First-principles data

crystal	case	method	remark	position of the band's lowest-lying mode in the harmonic approximation [cm⁻¹]	maximum harmonic wavenumber among the band's modes [cm⁻¹]
α-cristobalite SiO2(101) with 4.9 single silanols per nm²	band of the skeletal bend at CH bonded to two C and Hf (the lower in wavenumber of 2 such; 4 modes per cell) at the reacting site after the step O-H* + HfCp2Cl2 → O-Hf(C5H5)2Cl* + HCl, 1.6 nm² cell	r2SCAN+rVV10	such values missed their lab check in r2SCAN+rVV10; the product may have lower forms	620	639